formula, system, functional, remark, "core-level Zr 3d5/2 binding energy (from the vacuum level of the adsorbate-free surface, calibrated to one measured line) [eV]"
surface-hydroxylated m-ZrO2(-111) (4.5 OH_br/nm²), "surface Zr atom (bonded to 6 O, and to S of the adsorbate; 1.7 Å below the adsorbate-free surface's top heavy atom; one of 2 alike) beside the adsorbed product of the step OH* + EtSH → SEt* + H2O, coverage 0.75 × 10¹⁴ cm⁻²", HSE06 ΔSCF on r2SCAN+rVV10 geometries, "its lab check passed, but had no case like this; its calibration, in a metal, may not carry over; the product may have lower forms; less sure for a transition metal in a compound", 186.01